Simulation summary

When ZnCdSeTe in R3m, no. 160 is calculated with DFT-LDA, the cell volume per atom is 27.4 A^3/atom.